Simulation summary

r2SCAN+rVV10//rev-vdW-DF2 run on dissociation of adsorbed N2 into 2 adsorbed N atoms on Mo(110) at a B precoverage of 23.2 nm⁻², A = 1.12 nm² (remark: the same calculation in rev-vdW-DF2 missed its lab check on clean surfaces' barriers) finished: forward barrier Ea,fwd, referenced to the adsorbed reactant = 0.22 eV, reverse barrier referenced to the products adsorbed separately = 2.58 eV, TS energy vs. gas-phase reactant = -0.10 eV, transition-state energy relative to that on the clean surface, both referenced to the gas phase = 1.01 eV
optB88-vdW//rev-vdW-DF2 run on splitting of adsorbed MoOBr into adsorbed MoO and one bromine adatom on the silicon-terminated (10-11) plane of hexagonal MoSi2 (remark: the same calculation in rev-vdW-DF2 missed its lab check; the surface itself rearranges) finished: forward barrier Ea,fwd, referenced to the adsorbed reactant = 1.08 eV
r2SCAN+rVV10//rev-vdW-DF2 run on H2(ads) → 2 H(ads) on acac-covered Rh(111) (2.5 ligands nm⁻²), 1.57 nm² cell, acac: acetylacetonate (remark: the same calculation in rev-vdW-DF2 missed its lab check on clean surfaces' barriers; the slab's lower magnetic state isn't used) finished: forward barrier Ea,fwd, referenced to the adsorbed reactant = 0.05 eV, reverse barrier referenced to the products adsorbed separately = 0.26 eV, TS energy vs. gas-phase reactant = -0.47 eV
optB88-vdW//rev-vdW-DF2 run on reaction Ti(CH3NCH2)(N(CH3)2)* → Ti(N(CH3)2)* + CH3NCH2* on Al-terminated γ-TiAl(110) (remark: the same calculation in rev-vdW-DF2 missed its lab check) finished: forward barrier Ea,fwd, referenced to the adsorbed reactant = 1.69 eV
rev-vdW-DF2 run on surface reaction CH3C(C)CHC(C)CH2_ads → CH3C(C)CHC(C)CH_ads + H_ads on single-crystal Ru(0001) (remark: this method missed its lab check) finished: forward barrier Ea,fwd, referenced to the adsorbed reactant = 0.75 eV
optB88-vdW//rev-vdW-DF2 run on elementary step HN(CH3)2* → CH3NHCH2* + H* at the Al/Co-terminated (110) surface of CoAl (remark: the same calculation in rev-vdW-DF2 missed its lab check) finished: forward barrier Ea,fwd, referenced to the adsorbed reactant = 0.76 eV, TS energy vs. gas-phase reactant = -0.34 eV
optB88-vdW//rev-vdW-DF2 run on Al(C2H5)I2(a) → AlI2(a) + C2H5(a), Al3Sc(111), Al/Sc termination (remark: the same calculation in rev-vdW-DF2 missed its lab check) finished: forward barrier Ea,fwd, referenced to the adsorbed reactant = 1.13 eV, TS energy vs. gas-phase reactant = -1.26 eV
optB88-vdW//rev-vdW-DF2 run on formation of CH3CCH3* and an adsorbed hydrogen atom from CH3CHCH3* on silicon-terminated C49-type TiSi2(021) (Miller indices for a < c < b) (remark: the same calculation in rev-vdW-DF2 missed its lab check; the saddle has no imaginary mode on a rigid slab) finished: forward barrier Ea,fwd, referenced to the adsorbed reactant = 1.07 eV
RPBE//rev-vdW-DF2 run on Al(CH3)2ClF(a) → Al(CH3)ClF(a) + CH3(a), RhAl(110), Al/Rh termination (remark: an earlier saddle may be higher) finished: forward barrier Ea,fwd, referenced to the adsorbed reactant = 0.39 eV
rev-vdW-DF2 run on dissociation of Al(N(CH3)2)3Cl* into Al(N(CH3)2)2Cl* and N(CH3)2* on Al/Ir-terminated IrAl(110) (remark: this method missed its lab check; DFT didn't follow the whole path) finished: forward barrier Ea,fwd, referenced to the adsorbed reactant = 0.59 eV
r2SCAN+rVV10//rev-vdW-DF2 run on the reaction Ti(C2H5)F3* → Ti(C2H4)F3* + H* on Al-terminated Al3Ti(110) (remark: the same calculation in rev-vdW-DF2 missed its lab check; the barrier may be too low, as DFT didn't follow the whole path) finished: forward barrier Ea,fwd, referenced to the adsorbed reactant = 0.76 eV
RPBE//rev-vdW-DF2 run on BCl* → B* + Cl* on W(110) finished: forward barrier Ea,fwd, referenced to the adsorbed reactant = 0.70 eV